Compound & Space group & Case & Theory & Remark & Result & lab value \\
\hline
dimanganese boride & I4/mcm, no. 140 & - & LDA+SOC & - & computed E_gap 0.0 eV & Mn2B (phase not stated): band gap = 0 eV (a metal, no gap) \\
MgSi4 & I4/m, no. 87 & - & HSE06 & - & N(E) within ~0.2 eV of EF 0.288 states/eV per atom & - \\
pyrite-type SiN2 & - & +2% [111] uniaxial strain, lateral dimensions fixed & HSE06 & - & computed E_gap 6.4 eV & - \\
Mg3In & P63/mmc, no. 194 & - & r²SCAN+SOC & - & N(E) within ~0.2 eV of EF 0.408 states/eV per atom & - \\
NbAl & P63/mmc & - & r2SCAN & - & bulk modulus 149 GPa & - \\
InSn & P4/mmm, no. 123 & - & WC & - & N(E) within ~0.2 eV of EF 0.535 states/eV per atom & - \\
InAuSb2 & P-4m2, no. 115 & cell parameters taken from InGaSb2 & PBEsol & - & N(E) within ~0.2 eV of EF 0.531 states/eV per atom & - \\
HgP2 & Pna21, no. 33 & - & PBEsol & doubtful & average electron effective mass 0.23 m_0 & - \\
VMnAs & P4/nmm, no. 129 & - & r2SCAN & - & formation energy -0.5 eV/atom & - \\
YTaAs & I4/mmm, no. 139 & biaxial ε∥ = +1.5%, (001) plane & r²SCAN+SOC & - & N(E) within ~0.2 eV of EF 0.592 states/eV per atom; strain-induced change in total energy 7.537 meV per atom; ⟨σ∥⟩ (tension positive) 3.817 GPa & - \\
Na2ScBiS4 & P2/m, no. 10 & - & r²SCAN+D3(BJ)-ATM & doubtful & average electron effective mass 0.91 m_0 & - \\
NaICl & P1, no. 1 & - & HISS & - & speed of sound (shear waves, polycrystal) 1.049 km s⁻¹; Debye characteristic temperature from elastic data 109.0 K & - \\
TlCu2InCl6 & R-3 & - & PET-OMat-S (machine-learned potential) & - & formation energy -1.0 eV/atom & - \\
Ca2H3Br & P-3m1 & - & PBEsol & doubtful: two programs disagree under PBEsol & Δn (ne − no) -0.187 & - \\
Sc3CoAl3Ge2 & P-62m, no. 189 & - & HSE12s & - & N(E) within ~0.2 eV of EF 0.220 states/eV per atom & - \\
NbAgAu3 & Cm & - & r²SCAN+SOC & - & atomic volume 17 Å3/atom & - \\